Simulation summary

PET-MAD, on a structure that it relaxed and DFT didn't run on B2 RuZr(110) surface [Pm-3m] finished: MLIP adsorption energy E_ads of N at the MLIP-relaxed geometry = -1.40 eV
PET-MAD, on a structure that it relaxed and DFT didn't run on IrRhB2(10-11) surface [P-6m2] finished: MLIP adsorption energy E_ads of N at the MLIP-relaxed geometry = -1.06 eV, MLIP adsorption energy E_ads of O at the MLIP-relaxed geometry = -1.28 eV, E_ads(N) − E_ads(O) (MLIP relaxation and energies) = 0.23 eV
learned potential, on a structure that it relaxed and DFT didn't run on ZnRh6LaGe3(20-21) surface [P-6m2] finished: MLIP adsorption energy E_ads of N at the MLIP-relaxed geometry = -0.73 eV, MLIP adsorption energy E_ads of O at the MLIP-relaxed geometry = -0.40 eV, E_ads(N) − E_ads(O) (MLIP relaxation and energies) = -0.33 eV
PET-MAD, on a structure that it relaxed and DFT didn't run on Ru2YEr(110) surface [Fm-3m] finished: MLIP adsorption energy E_ads of N at the MLIP-relaxed geometry = -2.02 eV